DFT results

La3Ni2Sn3 in Cmcm
functional: DFT-PBEsol
ΔH_f: -0.7 eV per atom